Simulation summary

spinel Mn ferrite (Fd-3m, #227), (110) slab, terminated by half a layer of Fe, with O beneath; r2SCAN+U; outward relaxation of surface Fe atoms relative to the slab center -0.41 Å
zinc gallate spinel; r2SCAN meta-GGA; closest Zn–O contact distance 1.97 Å; closest Ga–O contact distance 1.99 Å
FeRh2Se4 (C2/m, #12), (100) slab, terminated by half a layer of Fe, with 2 Se beneath; r2SCAN meta-GGA; surface energy σ 0.54 J/m2
C6H7BrO3 (P2_12_12_1, #19), H vacancy; DD-RSH-CAM (remark: further charges may be stable); ε(0/+) − Ev 1.05 eV; Ec − ε(0/+) 6.25 eV; ε(−/0) − Ev 4.64 eV; Ec − ε(−/0) 2.66 eV
Magnéli phase V5O9 (P-1, #2), (10-2) slab, terminated by half a layer of O, with 2 O and O beneath; r2SCAN meta-GGA; vacuum work function 4.87 eV
Zr3AlN (Cmcm, #63), neutral N vacancy, under nitrogen-rich conditions; r2SCAN meta-GGA; formation enthalpy 4.86 eV
Ni2GaO4 (Fd-3m, #227); r2SCAN meta-GGA; m(Ni) 1.33 μ_B; m(O) 0.05 μ_B
CeRu4As12 (Im-3, #204), neutral Ce vacancy, under cerium-rich conditions; r2SCAN meta-GGA; formation enthalpy 5.51 eV
thorium nitride fluoride (R-3m, #166), Th interstitial; DD-RSH-CAM (remark: further charges may be stable); ε(3+/4+) − Ev 1.77 eV; Ec − ε(3+/4+) 2.16 eV; ε(2+/3+) − Ev 1.81 eV; Ec − ε(2+/3+) 2.13 eV; ε(+/2+) − Ev 2.63 eV; Ec − ε(+/2+) 1.30 eV
Mn2IrTe6 (P-31m, #162); r2SCAN+rVV10; E_exfol 24.8 meV/Å^2; energy cost per atom of exfoliating a layer 112 meV/atom; interlayer binding energy without relaxation of the isolated layer 33.1 meV/Å^2; N(EF) of the monolayer 0.23 per eV per atom; monolayer WF 4.95 eV
BaCl2·H2O (Pnma, #62), substitutional F impurity at the O site; r2SCAN with HSE06 band edges; ε(−/+) − Ev 2.89 eV; Ec − ε(−/+) 3.72 eV
CaCrP2O7 (P-1, #2), (001) slab, O-terminated, with O beneath, from the bulk band edges; HSE06 hybrid DFT; EA 2.05 eV
Hf3Al3C5 (P6_3/mmc, #194); r2SCAN meta-GGA; formation energy -0.71 eV/atom
zinc-blende aluminum arsenide, Al vacancy; HSE06 hybrid DFT (remark: further charges may be stable); ε(−/+) − Ev 0.78 eV; Ec − ε(−/+) 1.31 eV; ε(2−/−) − Ev 1.26 eV; Ec − ε(2−/−) 0.84 eV; ε(3−/2−) − Ev 1.42 eV; Ec − ε(3−/2−) 0.67 eV
bixbyite In2O3 (Ia-3), (110) surface, ending in InO2 over In2O2, from the bulk band edges; HSE06 hybrid DFT; EA 4.38 eV [lab value: In2O3 (Ia-3): electron affinity 4.5 eV]
ordered In0.25Ga1.75O3 (P-1, #2), substitutional F impurity at the O site, most favourable growth environment for this defect, position 2i, (x, y, z) = (0.06, 0.27, 0.04); r2SCAN with HSE06 band edges; E_form (EF at midgap) -0.79 eV